Compound & Symmetry & System & Theory & Result \\
\hline
Fe$_{2}$Co$_{2}$Al$_{3}$Si & P4mm & superlattice with a 2 + 2 repeat & DFT (PBEsol) & E$_{form}$ -0.57 eV atom⁻¹ \\
ZrNbC & P3m1 & superlattice with a 3 + 3 repeat & HSE06 hybrid DFT & calculated E$_{gap}$ 0.00 eV \\
TaWAs$_{2}$ & Pmc2$_{1}$ & superlattice with a 1 + 1 repeat & r2SCAN meta-GGA & average distance from Ta to its 8 nearest neighbors 2.712 Å \\
ε-TiO & - & - & vdW-DF3-opt2 & calculated E$_{gap}$ 0.00 eV \\